Calculated properties

(10-11)-oriented Au<sub>2</sub>InMg<sub>4</sub> surface in R-3m, No. 166, 11.9 Å slab / r²SCAN / mean nearest-neighbor separation: 2.708 Å / distance between the top and bottom atomic planes of the slab: 11.37 Å / minimum distance between any two atoms: 2.614 Å
(1 0 1)-oriented LuPb<sub>2</sub> surface in I4/mmm, No. 139, 10.9 Å slab / r²SCAN / mean nearest-neighbor separation: 3.216 Å / distance between the top and bottom atomic planes of the slab: 9.365 Å / minimum distance between any two atoms: 3.163 Å
(1 1 0)-oriented Au<sub>5</sub>Ta surface in P4/mmm, No. 123, 4.1 Å slab / r²SCAN / mean nearest-neighbor separation: 2.818 Å / distance between the top and bottom atomic planes of the slab: 2.127 Å / minimum distance between any two atoms: 2.724 Å
(1 1 0)-oriented CrFeNbTa surface in P4mm, No. 99, 6.5 Å slab / r²SCAN / mean nearest-neighbor separation: 2.609 Å / distance between the top and bottom atomic planes of the slab: 4.537 Å / minimum distance between any two atoms: 2.527 Å
BaNiAuP in P4/nmm, (101) surface, 7.3 Å film / r²SCAN / mean nearest-neighbor separation: 2.579 Å / distance between the top and bottom atomic planes of the slab: 6.116 Å / minimum distance between any two atoms: 2.143 Å
(11-20)-oriented As<sub>4</sub>Ga<sub>4</sub>SZn surface in R3m, No. 160, 7.9 Å slab / HSE / mean nearest-neighbor separation: 2.392 Å / distance between the top and bottom atomic planes of the slab: 6.593 Å / minimum distance between any two atoms: 2.247 Å
(10-10)-oriented Ga<sub>2</sub>LaPd<sub>2</sub>Sc surface in P-3m1, No. 164, 15.4 Å slab / r²SCAN / mean nearest-neighbor separation: 2.693 Å / distance between the top and bottom atomic planes of the slab: 14.04 Å / minimum distance between any two atoms: 2.461 Å
yttrium hypocarbide (Y<sub>2</sub>C) in P-3m1, No. 164, (11-20) surface, 5.3 Å slab / r²SCAN / mean nearest-neighbor separation: 2.315 Å / distance between the top and bottom atomic planes of the slab: 3.490 Å / minimum distance between any two atoms: 2.272 Å
η-Mn3N2 in I4/mmm, (101) surface, 8.2 Å film / r²SCAN (remark: not the ground state) / mean nearest-neighbor separation: 1.958 Å / distance between the top and bottom atomic planes of the slab: 7.375 Å / minimum distance between any two atoms: 1.903 Å
Zn2WMoN4 in P-6m2, (11-20) surface, 5.8 Å film / r²SCAN / mean nearest-neighbor separation: 1.905 Å / distance between the top and bottom atomic planes of the slab: 4.980 Å / minimum distance between any two atoms: 1.828 Å
(1 1 0)-oriented CuIr<sub>2</sub>Zn surface in P4mm, No. 99, 7.7 Å slab / r²SCAN / mean nearest-neighbor separation: 2.552 Å / distance between the top and bottom atomic planes of the slab: 6.011 Å / minimum distance between any two atoms: 2.489 Å
(0001)-oriented Au<sub>3</sub>Mn surface in P6<sub>3</sub>/mmc, No. 194, 4.7 Å slab / GGA-PBEsol (remark: not the ground state) / mean nearest-neighbor separation: 2.744 Å / distance between the top and bottom atomic planes of the slab: 2.620 Å / minimum distance between any two atoms: 2.744 Å